orthorhombic Al5RuMn4(1 0 5) surface (Pmmm, #47)
functional: DFT (r2SCAN)
surface energy: 1.8 J/m2

orthorhombic Fe4Bi2O9 (Pbam, #55)
functional: Boltzmann equation in r2SCAN
remark: without scattering by spins
ratio of the best direction's lattice thermal conductivity to the worst's at 300 K by the Boltzmann equation in r2SCAN: 1.22
lattice thermal conductivity in its worst direction at 300 K by the Boltzmann equation in r2SCAN: 3.15 W/(m K)
mean lattice thermal conductivity in r2SCAN at 300 K: 3.57 W/(m K)

orthorhombic Mg7SiN6 (Ibam, #72)
functional: hybrid DFT (HSE06)
theoretical band gap: 2.8 eV

monoclinic Sc2GeTe4 (C2/m, #12)
functional: r2SCAN+rVV10
least Grüneisen parameter of a zone-centre line above 50 cm⁻¹: 0.02
highest zone-centre line's Grüneisen parameter: 0.74
highest Raman-active line's slope with pressure: 5.00 cm⁻¹ per GPa
highest zone-centre line's slope with pressure: 4.25 cm⁻¹ per GPa
highest vibration at Γ, without the longitudinal shift: 246 cm⁻¹
bulk modulus under hydrostatic pressure: 43 GPa

rhombohedral MoBa3O6 (R-3, #148)
functional: hybrid DFT (HSE06)
theoretical least direct gap: 3.78 eV
theoretical band gap with spin-orbit coupling: 3.76 eV

CdAlSbSe (R3m)
functional: Boltzmann equation in r2SCAN
share of the lattice thermal conductivity that is tunnelling between modes at 300 K by the Boltzmann equation in r2SCAN: 0.62 %
ratio of the best direction's lattice thermal conductivity to the worst's at 300 K by the Boltzmann equation in r2SCAN: 1.21
lattice thermal conductivity in its worst direction at 300 K by the Boltzmann equation in r2SCAN: 7.64 W/(m K)
mean width of the phonons, as a share of their frequency, at 300 K by the Boltzmann equation in r2SCAN: 0.98 %
mean lattice thermal conductivity in r2SCAN at 300 K: 8.7 W/(m K)

tetragonal Ba3GeO5 (I4/mcm, #140)
functional: DFT (r2SCAN)
bulk modulus: 78 GPa

monoclinic CdMg2Te3 (Cc, #9)
functional: HSEsol
static dielectric constant: 8

Ga2TeS2 (I41md)
functional: rev-vdW-DF2
volume: 26 Å³/atom

Sc2BiSe (R-3m)
functional: G0W0@r2SCAN
lifetime of electrons at 2 eV by G0W0: 2.4 fs
inelastic mean free path of electrons at 2 eV by G0W0: 0.6 nm
inelastic mean free path of electrons at 5 eV by G0W0: 0.7 nm
lifetime of holes at 2 eV by G0W0: 8.6 fs
inelastic mean free path of holes at 2 eV by G0W0: 4.9 nm

tetragonal TaTiSe (P4/nmm, #129)
functional: DFT (r2SCAN)
shear modulus: 37 GPa
Young's modulus: 91 GPa

alpha-CuV2O6 (P-1)
functional: Boltzmann equation in r2SCAN+U+rVV10
share of the lattice thermal conductivity that is tunnelling between modes at 300 K by the Boltzmann equation in r2SCAN+U: 8.08 %
mean width of the phonons, as a share of their frequency, in r2SCAN+U with dispersion forces at 300 K: 2.75 %

olivine-type ZnLu2S4
functional: DFT (r2SCAN)
electronic permittivity by r2SCAN: 5.61

triclinic NbS3, no spin
functional: r2SCAN+rVV10
volume: 19 Å³/atom

chalcopyrite GaAgS2 (I-42d, #122)
functional: strained cells' levels (r2SCAN, without spin-orbit coupling)
electrons' deformation potential: 5.8 eV

orthorhombic MgLu2S4(1 1 1) surface (Pnma, #62)
functional: DFT (r2SCAN)
surface energy: 0.8 J/m2

monoclinic Ti4CoS8 (C2/m, #12)
functional: DFT (r2SCAN)
density: 3.66 g/cm³
energy above competing phases: -5 meV/atom
cohesive energy: 5.04 eV/atom
states at Fermi level: 0.30 per eV per atom

Cd4B6O13 (I-43m)
functional: hybrid DFT (HSE06)
theoretical band gap: 4.2 eV

trigonal PtSbTe (P3m1, #156)
functional: rev-vdW-DF2
theoretical band gap: 0.0 eV

tetragonal MoGeSi (P4/nmm, #129)
functional: DFT (r2SCAN)
density: 7.26 g/cm³
energy above competing phases: -6 meV/atom
cohesive energy: 5.04 eV/atom
states at Fermi level: 0.12 per eV per atom

rhombohedral VY3O6 (R-3, #148)
functional: r2SCAN+U
density: 5.05 g/cm³
energy above competing phases: 22 meV/atom

zinc-blende BeO(1 1 0) surface
functional: DFT (r2SCAN)
ionization energy: 7.5 eV

orthorhombic CaB2C6 (Fmm2, #42)
functional: hybrid DFT (HSE06)
theoretical least direct gap: 1.02 eV

tetragonal Cd3Mg2TeS4 (I-4m2, #119)
functional: strained cells' stresses (r2SCAN)
longitudinal modulus, as AMSET was given it: 77 GPa